First-principles data

Sc4IrCoNi2 (R-3m), (11-20) surface, 8.9 Å film by MACE-MPA-0 (machine-learned potential) -> surface energy 1.3 J/m2
Mn3P (001) (Cmcm, orthorhombic), 3.4 Å slab by HSE06 (remark: not the ground state; doubtful: it includes the strain energy of another functional's geometry) -> surface energy 0.7 J/m2
MgCuP (F-43m), (110) surface, 10.2 Å film by HSE06 -> surface energy 0.8 J/m2
TaPt2Se3Te3 (010) (Cm, monoclinic), 5.8 Å slab by HSE06 (remark: doubtful: it includes the strain energy of another functional's geometry) -> surface energy 0.5 J/m2
PtAgCu2 (100) (I4/mmm, tetragonal), 8.0 Å slab by WC (remark: doubtful: it includes the strain energy of another functional's geometry) -> surface energy 1.9 J/m2
Al2BAs3 (010) (Imm2, orthorhombic), 22.8 Å slab by HSE12 (remark: doubtful: it includes the strain energy of another functional's geometry) -> surface energy 1.1 J/m2
cubic Rb3Bi (110) (Fm-3m, cubic), 6.3 Å slab by PBEsol -> surface energy 0.2 J/m2
HgZn3Te4 (Cm), (010) surface, 4.4 Å film by MACE-MPA-0 (machine-learned potential) -> surface energy 0.1 J/m2